First-principles data

Crystal  Space group  System  Method  Remark  Result
B2Mo  P6/mmm  lattice fixed to that of VB2  DFT-r2SCAN  -  average nearest-neighbor distance 1.914 angstrom; average distance from the Mo site to its 12 nearest neighbors 2.292 angstrom
HgOSeZn  P3m1  lattice fixed to that of HgZnOS  DFT-PBEsol  -  average nearest-neighbor distance 2.187 angstrom; average distance from the Se site to its 4 nearest neighbors 2.530 angstrom
Heusler Cu2InLu  Fm-3m  +1.5% [110]/[001] shear strain  DFT-PBEsol  -  average nearest-neighbor distance 2.767 angstrom; shortest In–neighbor distance in the first coordination shell 2.762 angstrom; d_max from In to its first coordination shell 2.821 angstrom
ordered RuGe0.5Si0.5  P21  lattice fixed to that of Co2GeSi  DFT-PBE  -  average nearest-neighbor distance 2.344 angstrom; average distance from the Ru site to its 13 nearest neighbors 2.594 angstrom
ordered Hf0.5Zr0.5N  P4/nmm  lattice fixed to that of HfTiN2  DFT-PBE  -  average nearest-neighbor distance 2.187 angstrom; average distance from the Zr site to its 6 nearest neighbors 2.218 angstrom
Hg2S3SeZn2  Pmm2  uniaxial ε_[100] = +1.6%, ε⊥ = 0  DFT-PBE  -  average nearest-neighbor distance 2.460 angstrom; shortest Se–neighbor distance in the first coordination shell 2.494 angstrom; d_max from Se to its first coordination shell 2.684 angstrom
HfN6Zr5  Pmmm  +1.8% [010]/[100] shear strain  DFT-PBEsol  -  average nearest-neighbor distance 2.262 angstrom; shortest Zr–neighbor distance in the first coordination shell 2.268 angstrom; d_max from Zr to its first coordination shell 2.303 angstrom
NbS2Te2Zr  -  2D form, biaxially strained in plane by +2.4%  DFT-r2SCAN  -  average nearest-neighbor distance 2.628 angstrom; vertical distance between the top and bottom atoms 3.755 angstrom; shortest Zr–neighbor distance in the first coordination shell 2.577 angstrom; d_max from Zr to its first coordination shell 2.577 angstrom
S3Se3Sn2Ti  P3m1  -2.25% biaxial strain parallel to (0001), zero out-of-plane strain  PBE+D3(BJ)  -  average nearest-neighbor distance 2.556 angstrom; shortest Sn–neighbor distance in the first coordination shell 2.560 angstrom; d_max from Sn to its first coordination shell 2.658 angstrom
S4SbV  P-6m2  lattice fixed to that of SbVSe4  PBE+D3(BJ)  -  average nearest-neighbor distance 2.551 angstrom; average distance from the S site to its 3 nearest neighbors 2.551 angstrom
ordered Sn0.75Si0.25C  P-43m  +1.5% biaxial strain parallel to (001), zero out-of-plane strain  DFT-PBEsol  -  average nearest-neighbor distance 2.039 angstrom; shortest Si–neighbor distance in the first coordination shell 1.948 angstrom; d_max from Si to its first coordination shell 1.948 angstrom
Au2Sn  P63/mmc  lattice fixed to that of Au2Ag  DFT-PBEsol  -  average nearest-neighbor distance 2.705 angstrom; average distance from the Sn site to its 11 nearest neighbors 2.875 angstrom
Br2ClCuNa2  P3m1  lattice fixed to that of Ag2CuClBr2  DFT-PBE  -  average nearest-neighbor distance 2.750 angstrom; average distance from the Na site to its 6 nearest neighbors 2.887 angstrom
CSi3  P-4m2  +4.5% [100]/[001] shear strain  DFT-PBE  -  average nearest-neighbor distance 2.053 angstrom; shortest Si–neighbor distance in the first coordination shell 1.978 angstrom; d_max from Si to its first coordination shell 2.309 angstrom
chalcopyrite As2GeMg  -  lattice fixed to that of MgSiAs2  DFT-PBEsol  -  average nearest-neighbor distance 2.443 angstrom; average distance from the Ge site to its 4 nearest neighbors 2.401 angstrom
Cd2Cl6Zn  -  2D form, biaxially strained in plane by +1.2%  DFT (LDA)  -  average nearest-neighbor distance 2.471 angstrom; vertical distance between the top and bottom atoms 2.753 angstrom; shortest Cl–neighbor distance in the first coordination shell 2.436 angstrom; d_max from Cl to its first coordination shell 2.594 angstrom
FeMnO6Sr2  P4/mmm  +1.5% biaxial strain parallel to (001), zero out-of-plane strain  DFT-PBEsol  -  average nearest-neighbor distance 2.068 angstrom; shortest O–neighbor distance in the first coordination shell 1.889 angstrom; d_max from O to its first coordination shell 1.925 angstrom
CaGa3H3Sn3Sr2  R3  -  DFT-PBEsol  doubtful  average nearest-neighbor distance 2.162 angstrom
LaScBiAlO6  R3  -3.6% uniaxial strain along [1-100], other dimensions held  DFT-PBE  -  average nearest-neighbor distance 2.015 angstrom; shortest Sc–neighbor distance in the first coordination shell 2.055 angstrom; d_max from Sc to its first coordination shell 2.232 angstrom
OSZn2  Cm  +4.5% [001]/[100] shear strain  DFT-PBEsol  -  average nearest-neighbor distance 2.063 angstrom; shortest Zn–neighbor distance in the first coordination shell 1.960 angstrom; d_max from Zn to its first coordination shell 2.029 angstrom
Ba2O6SnZr  P4/mmm  uniaxial ε_[001] = -3%, ε⊥ = 0  DFT-PBEsol  -  average nearest-neighbor distance 2.210 angstrom; shortest Zr–neighbor distance in the first coordination shell 2.027 angstrom; d_max from Zr to its first coordination shell 2.087 angstrom
GaS  -  2D form, εxx = +1.6%, other strain components zero, x ∥ shortest lattice vector  DFT-PBEsol  -  average nearest-neighbor distance 2.333 angstrom; vertical distance between the top and bottom atoms 4.578 angstrom; shortest Ga–neighbor distance in the first coordination shell 2.333 angstrom; d_max from Ga to its first coordination shell 2.433 angstrom
NiAs-type PtSn  P63/mmc  +2% uniaxial strain along [11-20], other dimensions held  DFT-PBE  -  average nearest-neighbor distance 2.778 angstrom; shortest Sn–neighbor distance in the first coordination shell 2.800 angstrom; d_max from Sn to its first coordination shell 2.803 angstrom
Co6TaTi  P-6m2  lattice fixed to that of TaVCo6  DFT-r2SCAN  -  average nearest-neighbor distance 2.427 angstrom; average distance from the Ti site to its 12 nearest neighbors 2.525 angstrom
Cl4Hf  P2/c  +2.25% [010]/[001] shear strain  PBE+D3(BJ)  -  average nearest-neighbor distance 2.384 angstrom; shortest Cl–neighbor distance in the first coordination shell 2.317 angstrom; d_max from Cl to its first coordination shell 2.654 angstrom
CdS4SeZn4  R3m  +2.25% [1-100]/[0001] shear strain  DFT-PBE  -  average nearest-neighbor distance 2.395 angstrom; shortest Zn–neighbor distance in the first coordination shell 2.357 angstrom; d_max from Zn to its first coordination shell 2.473 angstrom
Ni7Ru  Im-3m  lattice fixed to that of Fe7Ru  DFT-PBEsol  -  average nearest-neighbor distance 2.465 angstrom; average distance from the Ni site to its 8 nearest neighbors 2.465 angstrom
MoS4Sn  -  2D form, biaxially strained in plane by +2%  DFT-PBE  -  average nearest-neighbor distance 2.465 angstrom; vertical distance between the top and bottom atoms 3.129 angstrom; shortest Mo–neighbor distance in the first coordination shell 2.401 angstrom; d_max from Mo to its first coordination shell 2.452 angstrom
LaAgAl3  I4mm  on the lattice of LaCuAl3  DFT-PBE  -  average nearest-neighbor distance 2.647 angstrom; average distance from the Ag site to its 5 nearest neighbors 2.527 angstrom
Co6PtNi  P-6m2  +1.6% uniaxial strain along [0001], other dimensions held  DFT-PBEsol  -  average nearest-neighbor distance 2.463 angstrom; shortest Pt–neighbor distance in the first coordination shell 2.516 angstrom; d_max from Pt to its first coordination shell 2.550 angstrom
Ge2Sc2Te5  P-3m1  +2.4% biaxial strain parallel to (0001), zero out-of-plane strain  rev-vdW-DF2  -  average nearest-neighbor distance 2.947 angstrom; shortest Sc–neighbor distance in the first coordination shell 2.865 angstrom; d_max from Sc to its first coordination shell 3.103 angstrom
LuS  Fm-3m  lattice fixed to that of YS  DFT-PBE  -  average nearest-neighbor distance 2.760 angstrom; average distance from the Lu site to its 6 nearest neighbors 2.760 angstrom